Calculated properties

When SiO2 (amorphous) is measured, the mean surface energy is 0.26 J/m² (296 K, total surface energy (enthalpy), heat of solution). Calculations on alpha-cristobalite silica(001) surface (10.6 Å thick film) with r²SCAN yield an E_surf of 2.2 J m⁻².
With PET-OMat-S (machine-learned potential), we obtain for Tl2VCS(11-20) surface (P-6m2) (6.8 Å thick film) an E_surf of 0.1 J m⁻².
Calculations on the (101) surface plane of Fe2B (diiron boride) (I4/mcm) (8.0 Å thick film) with PBEsol yield an E_surf of 3.2 J m⁻².
Calculations on MgAg2(001) surface (Immm) (4.4 Å thick film) with r²SCAN (remark: doubtful: it includes the strain energy of another functional's geometry) yield an E_surf of 1.1 J m⁻².
Calculations on the (100) surface plane of FeTa2O6 (iron(II) tantalate) (P42/mnm) (4.8 Å thick film) with PET-OMat-S (machine-learned potential) yield an E_surf of 0.9 J m⁻².
With rigid-ion Morse (force field), we obtain for the (010) surface of MgZnO2 (C2/m) (6.0 Å film) an E_surf of 2.0 J m⁻².
Calculations on ordered Ta0.5Nb0.5N(11-20) surface (P-6m2) (4.5 Å thick film) with PBE yield an E_surf of 2.4 J m⁻².
Calculations on the (110) surface of L10 CoNi (P4/mmm) (8.6 Å film) with LDA (remark: doubtful: it includes the strain energy of another functional's geometry) yield an E_surf of 3.1 J m⁻².
With r²SCAN, we obtain for tetragonal zirconium oxysulfide(100) surface (7.2 Å thick film) an E_surf of 1.0 J m⁻².
Calculations on the (001) surface of InI (Cmcm) (11.7 Å film) with PBEsol yield an E_surf of 0.2 J m⁻².
Calculations on the (10-10) surface of Fe2P-type Pt2Ge (P-62m) (11.8 Å film) with PBEsol (remark: doubtful: it includes the strain energy of another functional's geometry) yield an E_surf of 1.6 J m⁻².
With PBE+D3(BJ), we obtain for wurtzite lithium iodide(10-10) surface (4.0 Å thick film) an E_surf of 0.2 J m⁻².
Calculations on the (11-20) surface of SnGeSeTe (R3m) (6.3 Å film) with PET-MAD-S 1.6 (machine-learned potential) yield an E_surf of 0.4 J m⁻².
Calculations on Zr2N2O(001) surface (Pnma) (16.8 Å thick film) with PBEsol yield an E_surf of 2.2 J m⁻².
With r²SCAN, we obtain for the (11-20) surface of Y3C2I (P-3m1) (5.6 Å film) (remark: doubtful: it includes the strain energy of another functional's geometry) an E_surf of 1.5 J m⁻².
With SevenNet-0 (machine-learned potential), we obtain for NbPSe(001) surface (Immm) (6.2 Å thick film) an E_surf of 1.1 J m⁻².